DFT results

With DD-RSH-CAM, we obtain for a neutral Ca-on-Pb antisite in Sr2CaPbSe4 [P2/m] (32-atom cell) a calculated widest gap near the Fermi level of 3.358 eV and a calculated gap between filled and empty levels of 3.358 eV.
Calculations on a neutral missing phosphorus atom (site 4 of 5) in Al3In3P5Sb [Cm, no. 8] (36-atom cell) with DFT-HSE06 yield a calculated widest gap near the Fermi level of 0.673 eV and a calculated gap between filled and empty levels of 0.000 eV.
With DFT-PBEsol, we obtain for an arsenic-for-germanium substitution (site 7 of 7) in Ge7Ni3Pt5Si [Pm, no. 6] (1 in 21) a substitution energy of 0.38 eV.
Calculations on AuGaMg6 [I4/mmm, no. 139] with OFR2 (remark: doubtful: it includes the strain energy of another functional's geometry) yield an energy of formation of -0.16 eV/atom.